H$_{3}$PO$_{4}$ attack on a Hf(OH)$_{3}$-OHf(OH)$_{3}$ cluster representing HfO$_{2}$ with Hf–O bond rupture in aqueous medium, 1 further explicit water, etchant at 1 mol/L, an alternative to the lowest path found, a path on which the metal first binds the new group; ωB97M-V/C-PCM//B3LYP-D4 (remark: this method missed its lab check; the metal has fewer neighbors than in many solids, so may react far more easily than its film; the metal may hold too few waters; ωB97M-V's barriers on metals are below measured ones; forms with a further bridge, which can be much lower, were left out); Gibbs energy barrier at 25 °C (largest rise from the reactants or any minimum reached first): 86.5 kJ/mol
H-containing amorphous SiOCN (11 at.% H, simulated as Si$_{40}$O$_{40}$N$_{18}$C$_{10}$H$_{14}$), reaction Si-N + HBr → Si-Br + H-N of one molecule with one Si-N bond, at one 1.78 Å bond picked as typical, with the attacked Si bonded to 1 O, 2 N and 1 C, and the leaving N to 3 Si at angles of 109° and 126° to the bond, with the molecule beside it, before it reacts; r2SCAN+rVV10 (remark: the glass is a bond-switching model); Bader charge of the attacked Si: 3.05 e; Bader charge of the leaving N: -2.29 e; Bader charge of the molecule's Br: -0.39 e; Bader charge of the transferred H: 0.30 e
gaseous GeMe3(NiPr2), name: (diisopropylamino)trimethylgermane; binary-encounter-Bethe (BEB) theory on Hartree-Fock orbitals with an ωB97M-V threshold (remark: not checked against measurements); electron-impact ionization rate coefficient (Maxwellian electrons, kT = 2 eV): 8.5e-16 m³/s; electron-impact ionization rate coefficient (Maxwellian electrons, kT = 3 eV): 5.9e-15 m³/s; electron-impact ionization rate coefficient (Maxwellian electrons, kT = 5 eV): 3.7e-14 m³/s; electron-impact ionization rate coefficient (Maxwellian electrons, kT = 10 eV): 2e-13 m³/s
cubic In$_{2}$O$_{3}$, magnesium-vacancy pair ($\mathrm{Mg_{In}}$–$\mathrm{V_{In}}$), In sites: CN = 6 to O, d$_{avg}$ = 2.18 Å, and CN = 6 to O, d$_{avg}$ = 2.19 Å, M = 4 μB (q = +2), 3 μB (q = +1); HSE06 (remark: the same atoms are lower as another defect; such values missed their lab check); effective phonon energy (charge +2, along the +2/+1 configuration coordinate): 26 meV; relaxation energy (charge +1, from the geometry of charge +2): 1.06 eV; Huang Rhys factor (charge +1, from the geometry of charge +2): 31; effective phonon energy (charge +1, along the +2/+1 configuration coordinate): 30 meV; emission width at 0 K (electron capture at charge +2): 0.46 eV